{"compound": "SnSi4C3Ge2", "space_group": "P3m1", "system": "Ga substitutional on Si (GaSi) (site 4 of 4), 25% Ga", "method": "r2SCAN", "N(E) within ~0.4 eV of EF [states/eV per atom]": 0.134}
{"compound": "NaSn5", "space_group": "P-421m", "system": "Cd substitutional on Na (CdNa), 1 in 4", "method": "r2SCAN", "N(E) within ~0.4 eV of EF [states/eV per atom]": 0.251}
{"compound": "ZrCo2", "space_group": "Fd-3m", "system": "Nb substitutional on Zr (NbZr), 1 in 8", "method": "revPBE", "N(E) within ~0.4 eV of EF [states/eV per atom]": 1.222}
{"compound": "AlB2-type ZrB2", "space_group": "P6/mmm", "system": "neutral N interstitial, 24-atom cell", "method": "LDA", "N(E) within ~0.4 eV of EF [states/eV per atom]": 0.174}
{"compound": "Zr5C2N3", "space_group": "R-3m", "method": "PBE", "N(E) within ~0.4 eV of EF [states/eV per atom]": 0.253}
{"compound": "rock salt zirconium mononitride", "space_group": "Fm-3m", "method": "AM05", "N(E) within ~0.4 eV of EF [states/eV per atom]": 0.323}
{"compound": "stannous oxide", "system": "In substitutional on Sn (InSn) in a sheet, 5.56% In", "method": "PBE", "remark": "doubtful: the average over energy may be far from the value at the Fermi level itself, and can even change the other way", "N(E) within ~0.4 eV of EF [states/eV per atom]": 0.087}
{"compound": "rutile VO2", "space_group": "P42/mnm", "system": "neutral Li interstitial, 24-atom cell", "method": "r2SCAN", "N(E) within ~0.4 eV of EF [states/eV per atom]": 0.402, "spin polarization near the Fermi level [%]": 99.61, "net spin magnetization integrated over the cell [μB]": 9, "maximum spin magnetic moment on a single atom [μB]": 1.002}
{"compound": "A15 Ta3Au", "space_group": "Pm-3n", "method": "PBEsol", "remark": "doubtful", "N(E) within ~0.4 eV of EF [states/eV per atom]": 1.082}
{"compound": "Hf2ZrCN2", "space_group": "I4mm", "system": "Ti substituting for Hf (next to 1 C and 5 N), 25% Ti", "method": "LDA", "N(E) within ~0.4 eV of EF [states/eV per atom]": 0.289}
{"compound": "indium(III) nitride", "space_group": "I4/mmm", "system": "neutral In interstitial (In_{i}), under -0.75% of biaxial strain in the (001) plane, 32-atom cell", "method": "PBE", "N(E) within ~0.4 eV of EF [states/eV per atom]": 0.164}
{"compound": "RuPtO4", "space_group": "Cmmm", "system": "Cl substitutional on O (ClO) (next to 1 Pt and 2 Ru), 1 in 16", "method": "PBE", "N(E) within ~0.4 eV of EF [states/eV per atom]": 0.566}
{"compound": "NaCdO2", "space_group": "R-3m", "method": "PW91", "remark": "doubtful", "N(E) within ~0.4 eV of EF [states/eV per atom]": 0.930}
{"compound": "NbW4", "space_group": "I4/mmm", "system": "neutral Nb on the W site (NbW) (next to 4 Nb and 4 W), 25-atom cell", "method": "rev-vdW-DF2", "N(E) within ~0.4 eV of EF [states/eV per atom]": 0.439}
{"compound": "molybdenum", "system": "neutral lattice vacancy (VMo), 32-atom cell", "method": "r2SCAN", "remark": "doubtful", "N(E) within ~0.4 eV of EF [states/eV per atom]": 0.583}
{"compound": "ZrTiTe4", "space_group": "C2/m", "method": "PBE+D3(BJ)", "N(E) within ~0.4 eV of EF [states/eV per atom]": 0.436, "isotropically averaged Drude plasma energy [eV]": 3.162, "(ρλ)_avg over directions [10⁻¹⁶ Ω m²]": 24.96, "formation energy referenced to the P-3m1 phases of ZrTe2 and TiTe2 [meV atom⁻¹]": 15.28}
{"compound": "Mo2Ag2Cu", "space_group": "I4mm", "method": "PBE", "N(E) within ~0.4 eV of EF [states/eV per atom]": 0.746}
{"compound": "NbW2MoSe8", "space_group": "P-6m2", "system": "neutral Mo on the W site (MoW), 36-atom cell", "method": "optB88-vdW", "N(E) within ~0.4 eV of EF [states/eV per atom]": 0.242}
{"compound": "LiMg3Ag4", "space_group": "Im-3m", "system": "Al substituting for Li, 1 in 4", "method": "r2SCAN", "N(E) within ~0.4 eV of EF [states/eV per atom]": 0.290}
{"compound": "SbNbTe4", "space_group": "Pmn21", "method": "LDA", "N(E) within ~0.4 eV of EF [states/eV per atom]": 0.540}
{"compound": "Ni2AuSn", "space_group": "Fm-3m", "system": "neutral Au vacancy, 32-atom cell", "method": "PBEsol", "N(E) within ~0.4 eV of EF [states/eV per atom]": 0.562}
{"compound": "NbSi3C4", "space_group": "P3m1", "method": "r2SCAN", "N(E) within ~0.4 eV of EF [states/eV per atom]": 0.234}
{"compound": "LuCoMnSi2", "space_group": "I-4m2", "system": "neutral Lu on the Co site (LuCo), 25-atom cell", "method": "PBE", "remark": "doubtful", "N(E) within ~0.4 eV of EF [states/eV per atom]": 0.726, "spin polarization near the Fermi level [%]": -22.56, "net spin magnetization integrated over the cell [μB]": 8.156, "maximum spin magnetic moment on a single atom [μB]": 1.951}
{"compound": "molybdenum mononitride", "space_group": "P63/mmc", "system": "S substitutional on N (SN), 1 in 16", "method": "r2SCAN", "N(E) within ~0.4 eV of EF [states/eV per atom]": 0.428}